Relaxed structures from a DFT study of a vacancy of Mg in MgO (Fm-3m)

They can include metastable forms and reference structures, such as a clean host or a free molecule. Learned potentials proposed many of the starting structures, and made any amorphous part.

A periodic cell (Mg79O80, net moment 2 μB), relaxed in HSE06:
159
Lattice="4.2038 8.4076 -8.4076 8.4076 8.4076 4.2038 8.4076 -8.4076 4.2038" pbc="T T T"
Mg 4.203 6.262 -6.37
Mg 6.344 8.408 -6.374
O 6.297 6.312 -6.313
O 8.392 2.116 -4.203
Mg 10.563 2.051 -4.203
O 2.102 4.204 -4.204
Mg 4.201 4.201 -4.208
O 6.299 4.214 -4.206
Mg 8.412 4.199 -4.209
O 10.498 4.225 -4.203
O 4.203 6.335 -4.225
Mg 6.3 6.307 -4.224
O 8.399 6.312 -4.212
Mg 10.505 6.309 -4.211
O 6.273 8.408 -4.229
Mg 8.407 8.408 -4.224
O 10.512 8.408 -4.207
O 8.399 10.504 -4.212
Mg 10.505 10.507 -4.211
O 10.498 12.591 -4.203
Mg 10.468 0 -2.166
Mg 12.61 2.146 -2.167
Mg 6.306 0 -2.103
O 8.39 0 -2.094
O 12.609 0.001 -2.107
O 2.095 2.099 -2.099
Mg 4.205 2.106 -2.091
O 6.306 2.11 -2.103
Mg 8.407 2.106 -2.114
O 10.516 2.099 -2.107
O 14.705 2.096 -2.109
O 4.205 4.214 -2.108
Mg 6.306 4.208 -2.103
O 8.407 4.214 -2.097
Mg 10.507 4.209 -2.112
O 12.608 4.227 -2.089
Mg 14.714 4.207 -2.112
O 6.306 6.317 -2.102
Mg 8.405 6.295 -2.121
O 10.5 6.317 -2.097
Mg 12.608 6.311 -2.095
O 14.709 6.309 -2.099
Mg 16.815 6.303 -2.088
Mg 6.306 8.408 -2.103
O 8.4 8.408 -2.134
Mg 10.518 8.408 -2.117
O 12.603 8.408 -2.093
Mg 14.708 8.408 -2.099
Mg 8.405 10.52 -2.121
O 10.5 10.499 -2.097
Mg 12.608 10.505 -2.095
O 14.709 10.507 -2.099
Mg 16.815 10.513 -2.088
Mg 10.507 12.607 -2.111
O 12.608 12.589 -2.089
Mg 14.714 12.609 -2.112
Mg 8.41 8.408 -0.123
Mg 6.31 -2.107 -0.003
O 8.415 -2.097 -0.008
Mg 10.514 -2.099 -0.016
O 2.224 0 -0.002
Mg 4.235 0 -0.002
O 6.314 0 -0.001
Mg 8.407 0 -0.011
O 10.54 0 -0.023
Mg 2.049 2.051 -0.002
O 4.22 2.116 -0.002
Mg 6.31 2.108 -0.003
O 8.415 2.098 -0.008
Mg 10.514 2.1 -0.016
O 12.611 2.073 -0.021
Mg 14.708 2.101 -0.02
Mg 4.199 4.199 0.004
O 6.313 4.214 0.001
Mg 8.41 4.201 0.003
O 10.509 4.204 -0.001
Mg 12.609 4.207 -0.004
O 14.706 4.195 -0.002
Mg 16.82 4.209 -0.005
Mg 6.311 6.307 0.019
O 8.408 6.335 0.02
Mg 10.505 6.308 0.014
O 12.604 6.31 0.007
Mg 14.709 6.3 0.002
O 16.799 6.292 0.001
Mg 18.97 6.357 0
O 10.479 8.408 0.022
Mg 12.612 8.408 0.01
O 14.705 8.408 0
Mg 16.784 8.408 0
O 18.795 8.408 0.001
Mg 10.505 10.508 0.014
O 12.604 10.506 0.007
Mg 14.709 10.516 0.002
Mg 12.609 0 0.122
O 4.204 -4.203 2.101
Mg 6.305 -4.201 2.111
O 8.411 -4.181 2.088
Mg 10.512 -4.199 2.11
Mg 4.204 -2.105 2.087
O 6.31 -2.098 2.098
Mg 8.411 -2.096 2.093
O 10.519 -2.091 2.096
Mg 12.614 -2.112 2.119
O 4.221 0 2.109
Mg 6.311 0 2.098
O 8.416 0 2.092
Mg 10.501 0 2.115
O 12.619 0 2.133
Mg 4.204 2.106 2.087
O 6.31 2.099 2.098
Mg 8.411 2.097 2.093
O 10.519 2.091 2.096
Mg 12.614 2.113 2.12
O 14.713 2.091 2.101
O 4.204 4.204 2.101
Mg 6.305 4.202 2.111
O 8.411 4.181 2.088
Mg 10.512 4.2 2.11
O 12.612 4.195 2.095
Mg 14.713 4.2 2.101
O 16.814 4.195 2.107
O 6.315 6.312 2.108
O 10.503 6.31 2.105
Mg 12.612 6.302 2.113
O 14.713 6.298 2.101
Mg 16.814 6.302 2.09
O 18.924 6.31 2.097
O 8.41 8.408 2.106
O 12.629 8.408 2.092
Mg 8.409 6.262 2.165
Mg 10.551 8.408 2.165
O 8.408 -6.178 4.203
Mg 8.408 -4.168 4.203
O 10.521 -4.183 4.202
O 8.408 -2.088 4.203
Mg 10.514 -2.098 4.209
O 12.62 -2.096 4.21
Mg 8.408 0 4.203
O 10.507 0 4.206
Mg 12.612 0 4.223
O 14.746 0 4.228
O 8.408 2.089 4.203
Mg 10.514 2.099 4.209
O 12.62 2.096 4.21
Mg 14.718 2.101 4.223
O 16.816 2.073 4.224
Mg 8.407 4.168 4.203
O 10.521 4.183 4.202
Mg 12.607 4.209 4.208
O 14.72 4.195 4.205
Mg 16.818 4.207 4.207
O 8.408 6.178 4.203
O 12.627 6.292 4.201
Mg 10.456 6.357 4.202
O 12.594 0 6.297
O 14.722 2.096 6.312
Mg 14.675 0 6.372
Mg 16.816 2.146 6.369

A periodic cell (Mg79O80, charge +1, net moment 3 μB), relaxed in HSE06:
159
Lattice="4.2038 8.4076 -8.4076 8.4076 8.4076 4.2038 8.4076 -8.4076 4.2038" pbc="T T T"
O 6.282 6.299 -6.305
Mg 4.204 6.443 -6.307
Mg 6.32 8.428 -6.303
O 8.409 8.406 -6.299
O 8.417 12.608 -6.298
O 8.389 2.102 -4.236
Mg 10.527 2.104 -4.196
Mg 4.205 4.165 -4.165
O 6.296 4.199 -4.22
Mg 8.406 4.201 -4.2
O 10.506 4.194 -4.214
O 4.205 6.292 -4.233
Mg 6.305 6.307 -4.199
O 8.404 6.304 -4.211
Mg 10.521 6.301 -4.205
O 6.303 8.411 -4.201
Mg 8.421 8.408 -4.199
O 10.514 8.415 -4.197
O 8.427 10.509 -4.174
Mg 10.555 10.507 -4.242
O 10.519 12.606 -4.189
O 12.611 14.7 -4.177
Mg 12.611 8.446 -4.143
O 8.407 -0.002 -2.11
Mg 10.495 0.02 -2.106
O 12.612 0.033 -2.103
O 2.101 2.102 -2.091
Mg 4.205 2.097 -2.061
O 6.31 2.103 -2.092
Mg 8.399 2.103 -2.103
O 10.5 2.104 -2.111
Mg 12.612 2.114 -2.103
O 14.723 2.104 -2.094
O 4.206 4.216 -2.087
Mg 6.305 4.207 -2.094
O 8.399 4.2 -2.111
Mg 10.504 4.201 -2.105
O 12.612 4.193 -2.103
Mg 14.719 4.201 -2.1
O 6.305 6.311 -2.107
Mg 8.412 6.304 -2.105
O 10.495 6.284 -2.107
Mg 12.612 6.27 -2.102
O 14.728 6.284 -2.098
Mg 16.811 6.304 -2.1
O 12.612 8.281 -2.103
O 8.424 8.433 -2.105
Mg 10.572 8.363 -2.104
Mg 14.651 8.363 -2.101
O 16.799 8.434 -2.1
Mg 8.276 10.5 -2.106
O 10.513 10.52 -2.104
O 14.71 10.52 -2.101
Mg 10.484 12.645 -2.104
O 12.612 12.615 -2.103
Mg 14.739 12.645 -2.102
O 16.804 12.583 -2.103
Mg 12.612 8.447 -0.061
Mg 6.306 -2.104 -0.001
O 8.413 -2.11 -0.011
Mg 10.511 -2.102 0.005
O 2.101 -0.003 0.007
Mg 4.207 -0.005 0.004
O 6.306 -0.006 -0.001
Mg 8.405 -0.005 -0.005
O 10.511 -0.003 -0.009
Mg 12.605 0.018 0.01
Mg 2.106 2.105 0.006
O 4.205 2.101 0.009
Mg 6.306 2.1 -0.001
O 8.407 2.101 -0.011
Mg 10.506 2.105 -0.008
O 12.606 2.104 -0.001
Mg 14.696 2.104 -0.009
Mg 4.205 4.21 0.008
O 6.306 4.21 -0.001
Mg 8.407 4.21 -0.009
O 10.505 4.201 -0.004
Mg 12.606 4.203 0.002
O 14.717 4.194 0.009
Mg 16.818 4.201 -0.005
Mg 6.306 6.31 -0.001
O 8.408 6.314 -0.008
Mg 10.519 6.303 -0.003
O 12.611 6.287 0.012
Mg 14.702 6.302 0
O 16.819 6.304 0.006
Mg 18.918 6.307 -0.007
Mg 8.426 8.407 -0.008
O 10.517 8.417 -0.011
O 14.709 8.415 -0.008
Mg 16.802 8.408 -0.006
O 18.92 8.411 -0.004
Mg 10.562 10.507 0.034
Mg 14.667 10.507 0.037
O 10.522 12.605 -0.017
O 12.614 10.528 0.088
Mg 6.329 -4.194 2.1
O 8.417 -4.209 2.091
Mg 10.512 -4.201 2.111
Mg 4.214 -2.094 2.104
O 6.303 -2.109 2.099
Mg 8.412 -2.095 2.109
O 10.514 -2.103 2.097
Mg 12.606 -2.103 2.111
Mg 6.317 -0.004 2.103
O 8.408 -0.003 2.095
Mg 10.496 -0.004 2.103
O 12.603 -0.002 2.103
Mg 14.695 -0.013 2.104
Mg 4.213 2.103 2.101
O 6.303 2.103 2.091
Mg 8.407 2.097 2.059
O 10.51 2.102 2.09
Mg 12.593 2.102 2.101
O 14.678 2.099 2.108
Mg 6.307 4.207 2.092
O 8.406 4.215 2.085
Mg 10.507 4.207 2.091
O 12.603 4.199 2.111
Mg 14.691 4.214 2.102
O 16.827 4.176 2.101
O 6.307 6.311 2.105
Mg 8.413 6.305 2.092
O 10.505 6.305 2.105
Mg 12.607 6.313 2.094
O 14.716 6.299 2.103
Mg 16.806 6.314 2.098
O 18.941 6.299 2.099
O 8.417 8.406 2.1
Mg 10.524 8.404 2.099
O 12.612 8.404 2.108
Mg 14.702 8.404 2.1
O 8.405 2.122 4.116
Mg 8.415 -8.389 4.192
O 8.413 -6.304 4.203
Mg 8.413 -4.204 4.2
O 10.514 -4.206 4.206
O 8.408 -2.12 4.191
Mg 10.5 -2.104 4.206
O 12.611 -2.094 4.21
O 10.502 0.01 4.213
Mg 12.594 -0.001 4.211
O 14.714 0.009 4.203
Mg 10.459 2.099 4.169
O 12.587 2.101 4.236
Mg 14.714 2.099 4.203
O 16.84 2.101 4.17
Mg 8.407 4.167 4.163
O 10.497 4.197 4.22
Mg 12.603 4.202 4.2
O 14.714 4.193 4.203
Mg 16.824 4.202 4.206
Mg 10.509 6.306 4.197
O 12.606 6.298 4.213
Mg 14.732 -0.013 6.302
Mg 12.743 2.092 6.308
O 14.749 2.099 6.298
Mg 16.835 2.102 6.305

A periodic cell (Mg79O80, net moment 2 μB), relaxed in HSE06:
159
Lattice="4.2038 8.4076 -8.4076 8.4076 8.4076 4.2038 8.4076 -8.4076 4.2038" pbc="T T T"
O 8.411 4.205 -6.302
Mg 4.218 6.304 -6.298
O 6.308 6.304 -6.304
Mg 8.411 6.304 -6.301
Mg 6.312 8.403 -6.311
O 8.411 8.403 -6.302
Mg 8.398 10.506 -6.307
O 8.421 2.123 -4.202
Mg 10.506 2.103 -4.202
O 12.606 2.091 -4.206
Mg 4.196 4.207 -4.207
O 6.306 4.216 -4.204
Mg 8.415 4.207 -4.202
O 10.517 4.206 -4.197
O 4.195 6.304 -4.213
Mg 6.306 6.304 -4.204
O 8.416 6.304 -4.196
Mg 10.52 6.304 -4.205
O 6.306 8.393 -4.204
Mg 8.415 8.401 -4.202
O 10.517 8.402 -4.197
O 8.421 10.485 -4.202
Mg 10.506 10.505 -4.202
O 12.605 10.518 -4.206
O 10.489 12.639 -4.204
O 14.711 6.304 -2.225
O 8.404 -0.005 -2.109
Mg 10.495 -0.004 -2.106
O 12.606 -0.012 -2.112
O 2.103 2.091 -2.109
Mg 4.213 2.103 -2.101
O 6.307 2.121 -2.091
Mg 8.399 2.105 -2.101
O 10.509 2.1 -2.102
Mg 12.62 2.096 -2.104
O 14.712 2.08 -2.114
O 4.2 4.205 -2.107
Mg 6.299 4.205 -2.098
O 8.412 4.213 -2.093
Mg 10.524 4.204 -2.099
O 12.615 4.206 -2.096
O 16.808 4.208 -2.094
O 6.303 6.304 -2.105
Mg 8.393 6.304 -2.111
O 10.531 6.304 -2.072
Mg 12.674 6.304 -2.144
O 8.412 8.395 -2.093
Mg 10.524 8.404 -2.099
O 12.615 8.402 -2.096
O 16.808 8.4 -2.094
Mg 8.399 10.503 -2.101
O 10.509 10.508 -2.103
Mg 12.62 10.512 -2.105
O 14.712 10.529 -2.114
Mg 16.806 10.51 -2.104
Mg 10.495 12.612 -2.107
O 12.606 12.621 -2.112
Mg 14.72 12.613 -2.107
Mg 14.712 4.253 -2.049
Mg 14.712 8.355 -2.049
Mg 6.307 -2.104 0.031
O 8.417 -2.104 0.017
Mg 10.499 -2.104 0
Mg 0.018 0.009 -0.003
O 2.109 -0.008 -0.01
Mg 4.218 0.002 0
O 6.308 0.012 0.015
Mg 8.396 0.002 0
O 10.502 -0.006 -0.008
Mg 12.604 -0.007 -0.004
Mg 2.107 2.105 0.004
O 4.204 2.1 -0.001
Mg 6.301 2.095 -0.005
O 8.413 2.11 0
Mg 10.513 2.097 -0.003
O 12.598 2.078 -0.003
Mg 14.713 2.064 -0.001
O 14.713 4.074 -0.001
Mg 4.189 4.199 -0.001
O 6.298 4.208 0.008
Mg 8.389 4.192 0.002
O 10.529 4.231 -0.001
Mg 12.675 4.159 -0.002
Mg 16.751 4.159 0
Mg 6.286 6.304 0
O 8.376 6.304 0.007
Mg 10.387 6.304 -0.004
O 12.615 6.304 -0.002
O 16.812 6.304 0.001
Mg 19.039 6.304 0.003
Mg 8.389 8.416 0.002
O 10.53 8.377 -0.001
Mg 12.676 8.449 -0.002
Mg 16.751 8.449 0
O 18.897 8.377 0
O 14.714 8.534 -0.001
Mg 10.513 10.511 -0.003
O 12.598 10.53 -0.004
Mg 14.713 10.544 -0.001
Mg 14.715 4.253 2.048
Mg 14.715 8.355 2.048
Mg 6.308 -4.211 2.105
O 8.408 -4.213 2.101
Mg 10.507 -4.211 2.097
O 6.306 -2.104 2.109
Mg 8.408 -2.104 2.101
O 10.509 -2.104 2.093
Mg 12.608 -2.104 2.096
Mg 6.308 0.004 2.105
O 8.408 0.006 2.101
Mg 10.507 0.004 2.097
O 12.608 -0.005 2.097
Mg 14.707 -0.005 2.106
O 6.304 2.11 2.108
Mg 8.408 2.104 2.101
O 10.511 2.11 2.094
Mg 12.621 2.098 2.102
O 14.715 2.08 2.113
Mg 6.286 4.204 2.107
O 8.408 4.214 2.101
Mg 10.529 4.204 2.096
O 12.618 4.208 2.093
O 16.811 4.206 2.095
O 6.281 6.304 2.134
Mg 8.408 6.304 2.101
O 10.535 6.304 2.068
Mg 12.679 6.304 2.139
Mg 16.752 6.304 2.143
O 18.896 6.304 2.071
O 8.408 8.394 2.101
Mg 10.529 8.404 2.096
O 12.618 8.4 2.093
O 14.716 6.304 2.224
Mg 8.419 -4.21 4.202
O 10.507 -4.219 4.187
O 8.398 -2.103 4.185
Mg 10.508 -2.103 4.172
O 12.619 -2.104 4.186
Mg 8.419 0.002 4.202
O 10.507 0.012 4.187
Mg 12.597 0.002 4.203
O 14.706 -0.008 4.212
Mg 10.514 2.095 4.208
O 12.611 2.1 4.203
Mg 14.708 2.106 4.199
O 16.821 2.091 4.204
Mg 8.426 4.192 4.201
O 10.517 4.208 4.194
Mg 12.626 4.199 4.204
O 14.715 4.188 4.219
Mg 16.804 4.198 4.204
O 18.91 4.206 4.196
O 8.439 6.304 4.196
Mg 10.529 6.304 4.202
O 12.604 6.304 4.22
Mg 12.543 -2.103 6.267
Mg 14.693 -0.003 6.31
O 14.712 2.091 6.312
Mg 16.815 2.096 6.305

A periodic cell (Mg79O80, charge -1, net moment 1 μB), relaxed in HSE06:
159
Lattice="4.2038 8.4076 -8.4076 8.4076 8.4076 4.2038 8.4076 -8.4076 4.2038" pbc="T T T"
Mg 4.204 6.262 -6.369
Mg 6.347 8.408 -6.37
O 6.301 6.309 -6.306
O 8.43 8.408 -6.29
Mg 10.57 2.044 -4.203
O 8.39 2.115 -4.202
O 12.612 2.237 -4.188
O 2.106 4.207 -4.206
Mg 4.2 4.197 -4.206
O 6.299 4.211 -4.207
Mg 8.414 4.196 -4.208
O 10.498 4.223 -4.203
O 4.203 6.333 -4.225
Mg 6.302 6.306 -4.219
O 8.4 6.311 -4.209
Mg 10.506 6.307 -4.207
O 6.275 8.408 -4.226
Mg 8.409 8.408 -4.212
O 10.514 8.408 -4.205
Mg 12.613 8.408 -4.202
O 8.4 10.504 -4.209
Mg 10.506 10.509 -4.207
O 10.498 12.592 -4.203
O 12.612 14.579 -4.187
Mg 10.468 0 -2.166
Mg 12.612 2.146 -2.166
O 8.385 0 -2.088
O 12.611 0 -2.098
O 2.101 2.103 -2.098
Mg 4.192 2.093 -2.091
O 6.303 2.108 -2.102
Mg 8.406 2.106 -2.114
O 10.515 2.099 -2.102
O 14.708 2.098 -2.103
O 4.203 4.21 -2.109
Mg 6.305 4.206 -2.102
O 8.406 4.204 -2.105
Mg 10.507 4.209 -2.112
O 12.611 4.229 -2.086
Mg 14.716 4.208 -2.112
O 6.299 6.31 -2.112
Mg 8.406 6.302 -2.105
O 10.508 6.31 -2.107
Mg 12.609 6.312 -2.096
O 14.712 6.309 -2.1
Mg 16.827 6.314 -2.089
Mg 6.313 8.408 -2.088
O 8.401 8.408 -2.119
Mg 10.511 8.408 -2.101
O 12.614 8.408 -2.104
Mg 14.713 8.408 -2.1
Mg 8.406 10.513 -2.105
O 10.508 10.505 -2.107
Mg 12.609 10.504 -2.096
O 14.712 10.506 -2.1
Mg 16.827 10.501 -2.09
Mg 10.507 12.607 -2.112
O 12.611 12.586 -2.086
Mg 14.716 12.607 -2.112
Mg 6.308 -2.11 -0.002
O 8.413 -2.099 -0.007
Mg 10.512 -2.103 -0.014
O 2.234 0 0.017
Mg 4.227 0 -0.008
O 6.312 0 0.002
Mg 8.405 0 -0.01
O 10.536 0 -0.022
Mg 2.043 2.044 0
O 4.221 2.116 0.002
Mg 6.308 2.11 -0.002
O 8.413 2.099 -0.007
Mg 10.512 2.103 -0.014
O 12.61 2.074 -0.022
Mg 14.71 2.101 -0.016
Mg 4.2 4.198 0.004
O 6.307 4.209 -0.001
Mg 8.41 4.216 0.007
O 10.514 4.201 -0.002
Mg 12.607 4.211 -0.003
O 14.707 4.197 -0.003
Mg 16.822 4.211 -0.004
Mg 6.319 6.315 0.015
O 8.408 6.293 -0.021
Mg 10.498 6.317 0.01
O 12.609 6.307 0.005
Mg 14.709 6.302 0.001
O 16.797 6.293 0.002
Mg 18.978 6.364 0.001
Mg 8.41 8.408 -0.012
O 10.521 8.408 -0.019
Mg 12.599 8.408 0.014
O 14.705 8.408 0
Mg 16.792 8.408 -0.009
O 18.786 8.408 0.017
Mg 10.498 10.498 0.01
O 12.609 10.509 0.005
Mg 14.709 10.513 0.001
Mg 12.61 0 0.119
O 8.41 8.408 1.968
O 4.206 -4.204 2.103
Mg 6.317 -4.215 2.11
O 8.411 -4.187 2.09
Mg 10.5 -4.214 2.11
Mg 4.207 -2.106 2.09
O 6.312 -2.1 2.1
Mg 8.411 -2.104 2.094
O 10.517 -2.093 2.095
Mg 12.613 -2.114 2.119
Mg 6.31 0 2.1
O 8.416 0 2.093
Mg 10.503 0 2.116
O 12.609 0 2.124
Mg 4.207 2.106 2.09
O 6.312 2.1 2.1
Mg 8.411 2.104 2.094
O 10.517 2.093 2.095
Mg 12.613 2.114 2.119
O 14.706 2.098 2.092
O 4.206 4.205 2.103
Mg 6.317 4.215 2.11
O 8.411 4.187 2.09
Mg 10.5 4.214 2.11
O 12.61 4.197 2.095
Mg 14.713 4.202 2.101
O 16.814 4.204 2.099
O 6.309 6.307 2.108
O 10.509 6.305 2.106
Mg 12.6 6.314 2.112
O 14.711 6.3 2.102
Mg 16.814 6.302 2.09
O 18.922 6.309 2.102
O 12.624 8.408 2.096
Mg 14.708 8.408 2.1
Mg 8.409 6.374 2.168
Mg 10.442 8.408 2.168
Mg 8.409 -4.178 4.195
O 10.523 -4.183 4.204
O 8.411 -2.09 4.201
Mg 10.517 -2.101 4.209
O 12.617 -2.102 4.207
O 10.51 0 4.203
Mg 12.627 0 4.226
O 14.704 0 4.188
O 8.411 2.09 4.201
Mg 10.517 2.101 4.209
O 12.617 2.102 4.207
Mg 14.726 2.093 4.218
O 16.816 2.114 4.183
Mg 8.409 4.178 4.195
O 10.523 4.183 4.204
Mg 12.608 4.209 4.208
O 14.715 4.198 4.203
Mg 16.817 4.192 4.211
O 12.629 6.291 4.205
Mg 10.451 6.364 4.204
O 12.599 0 6.299
O 14.717 2.101 6.312
Mg 14.785 0 6.374
Mg 16.817 2.034 6.372

A periodic cell (Mg79O80, charge -2), relaxed in HSE06:
159
Lattice="4.2038 8.4076 -8.4076 8.4076 8.4076 4.2038 8.4076 -8.4076 4.2038" pbc="T T T"
Mg 4.204 6.372 -6.373
Mg 6.238 8.407 -6.373
O 6.306 6.305 -6.306
O 8.427 8.407 -6.291
Mg 10.577 2.036 -4.205
O 8.388 2.116 -4.206
O 2.102 4.204 -4.205
Mg 4.2 4.211 -4.211
O 6.305 4.207 -4.205
Mg 8.414 4.196 -4.208
O 10.496 4.223 -4.205
O 4.203 6.292 -4.185
Mg 6.295 6.314 -4.215
O 8.404 6.305 -4.206
Mg 10.503 6.305 -4.207
O 6.317 8.407 -4.186
Mg 8.394 8.407 -4.215
O 10.512 8.407 -4.202
O 8.404 10.509 -4.206
Mg 10.503 10.51 -4.207
O 10.496 12.591 -4.205
Mg 10.577 0 -2.171
Mg 12.611 2.036 -2.169
Mg 6.306 0 -2.103
O 8.389 0 -2.092
O 2.102 2.102 -2.103
Mg 4.194 2.093 -2.091
O 6.306 2.105 -2.103
Mg 8.419 2.093 -2.114
O 10.51 2.102 -2.103
O 14.714 2.102 -2.103
O 4.204 4.2 -2.101
Mg 6.306 4.204 -2.103
O 8.408 4.2 -2.104
Mg 10.519 4.194 -2.112
O 12.611 4.223 -2.089
Mg 14.705 4.194 -2.112
O 6.306 6.302 -2.103
Mg 8.407 6.3 -2.106
O 10.51 6.308 -2.106
Mg 12.609 6.305 -2.096
O 14.711 6.308 -2.103
Mg 16.825 6.313 -2.092
Mg 6.306 8.407 -2.103
O 8.411 8.407 -2.11
Mg 10.51 8.407 -2.102
O 12.615 8.407 -2.105
Mg 14.714 8.407 -2.103
Mg 8.407 10.515 -2.106
O 10.51 10.507 -2.106
Mg 12.609 10.51 -2.096
O 14.711 10.507 -2.103
Mg 16.825 10.502 -2.092
Mg 10.519 12.62 -2.112
O 12.611 12.591 -2.089
Mg 14.705 12.62 -2.112
O 12.611 0 -1.962
Mg 6.309 -2.108 -0.002
O 8.409 -2.102 -0.005
Mg 10.52 -2.094 -0.01
O 2.244 0 0
Mg 4.22 0 0.001
O 6.313 0 0.002
Mg 8.419 0 -0.014
O 10.495 0 0.018
Mg 12.61 0 0.015
Mg 2.036 2.036 0
O 4.224 2.116 0.001
Mg 6.309 2.108 -0.002
O 8.409 2.102 -0.005
Mg 10.52 2.094 -0.01
O 12.61 2.116 0.019
Mg 14.702 2.093 -0.011
Mg 4.198 4.196 0.003
O 6.308 4.207 0
Mg 8.412 4.211 0.005
O 10.51 4.204 -0.001
Mg 12.608 4.196 -0.007
O 14.712 4.2 -0.001
Mg 16.822 4.211 -0.005
Mg 6.318 6.314 0.01
O 8.409 6.292 -0.02
Mg 10.5 6.313 0.009
O 12.611 6.305 0.003
Mg 14.711 6.3 0
O 16.796 6.292 -0.002
Mg 18.984 6.372 -0.001
Mg 8.409 8.407 -0.017
O 10.525 8.407 -0.019
Mg 12.601 8.407 0.013
O 14.707 8.407 -0.004
Mg 16.8 8.407 -0.002
O 18.776 8.407 -0.001
Mg 10.5 10.502 0.009
O 12.611 10.509 0.003
Mg 14.711 10.515 0
O 8.409 8.407 1.96
O 4.204 -4.204 2.101
Mg 6.315 -4.213 2.11
O 8.409 -4.184 2.087
Mg 10.501 -4.213 2.11
Mg 4.195 -2.094 2.091
O 6.309 -2.1 2.101
Mg 8.41 -2.103 2.095
O 10.51 -2.1 2.104
Mg 12.613 -2.108 2.104
Mg 6.306 0 2.101
O 8.405 0 2.103
Mg 10.51 0 2.101
O 12.609 0 2.108
Mg 4.195 2.094 2.091
O 6.309 2.099 2.101
Mg 8.41 2.103 2.095
O 10.51 2.099 2.104
Mg 12.613 2.108 2.104
O 14.714 2.105 2.101
O 4.204 4.204 2.101
Mg 6.315 4.213 2.11
O 8.409 4.184 2.087
Mg 10.501 4.213 2.11
O 12.611 4.207 2.103
Mg 14.714 4.204 2.101
O 16.816 4.207 2.1
O 6.306 6.305 2.101
O 10.51 6.305 2.101
Mg 12.601 6.314 2.113
O 14.714 6.302 2.101
Mg 16.826 6.314 2.09
O 18.917 6.305 2.101
O 12.631 8.407 2.09
Mg 8.408 6.372 2.168
Mg 10.443 8.407 2.169
O 8.408 -6.164 4.203
Mg 8.408 -4.188 4.203
O 10.524 -4.184 4.204
O 8.408 -2.092 4.203
Mg 10.516 -2.103 4.205
O 12.616 -2.102 4.204
Mg 8.408 0 4.203
O 10.508 0 4.2
Mg 12.625 0 4.214
O 14.703 0 4.184
O 8.408 2.091 4.203
Mg 10.516 2.103 4.205
O 12.616 2.102 4.204
Mg 14.725 2.093 4.214
O 16.817 2.116 4.183
Mg 8.408 4.187 4.203
O 10.524 4.184 4.204
Mg 12.606 4.211 4.207
O 14.715 4.2 4.203
Mg 16.82 4.196 4.209
O 8.408 6.163 4.203
O 12.631 6.292 4.204
Mg 10.443 6.372 4.203
O 12.593 0 6.29
O 14.714 2.102 6.305
Mg 14.782 0 6.372
Mg 16.816 2.036 6.372
